DFT results

We ran GGA-PBEsol on substitutional lead on the vanadium site in A15 V₃Ir (1 in 24) and found that its substitutional energy is 2.8 eV. When substitutional arsenic on the sulfur site (4-fold site) in BiSbOS₂ in No. 67 (1 in 12) is calculated with MACE-MPA-0+D3(BJ) (machine-learned potential), the substitutional energy is 1.0 eV. When substitutional chlorine on the selenium site in Cd₂HgSeTe₂ in No. 36 (1 in 6) is calculated with r²SCAN (remark: doubtful), the substitutional energy is 0.1 eV. We ran vdW-DF2 on substitutional arsenic on the tin site (site 3 of 6) in ordered Si₀.₅Sn₀.₅ in No. 6 (1 in 12) (remark: doubtful) and found that its substitutional energy is -0.4 eV. We ran HSE on substitutional chromium on the vanadium site in TaNb₂VN₄ in No. 187 (1 in 4) (remark: doubtful: it includes the strain energy of another functional's geometry) and found that its substitutional energy is 3.0 eV. When substitutional cobalt on the iridium site (site 1 of 2) in CrRuIr₆ in No. 123 (1 in 24) is calculated with MACE-MPA-0 (machine-learned potential), the substitutional energy is 0.4 eV. When substitutional sodium on the rhodium site in NbRh in No. 123 (1 in 16) is calculated with r²SCAN (remark: doubtful), the substitutional energy is 3.4 eV. When substitutional aluminum on the magnesium site in MgPt₆Pd in No. 225 (1 in 4) is calculated with vdW-DF3-opt1 (remark: doubtful: it includes the strain energy of another functional's geometry), the substitutional energy is -0.1 eV.